At the PBEsol level, tetragonal SnCu2O4 in No. 121 shows an energy of formation of -0.79 eV per atom.

According to PBEsol, trigonal Sn4Cu2NiPd in No. 164 has an energy of formation of -0.26 eV per atom.

According to PBEsol, tetragonal Ni2LuB2Si in No. 139 has an energy of formation of -0.16 eV per atom.

According to SCAN, orthorhombic SnInAg5Sb in No. 25 (remark: doubtful: it includes the strain energy of another functional's geometry) has an energy of formation of 0.07 eV per atom.